[DFT-PBEsol] Al2 Ba3 Ge1 Si1, slab cut parallel to the (100) plane, approximately 11 Å thick, indexed in the unit cell of the ordered structure: WF = 2.99 eV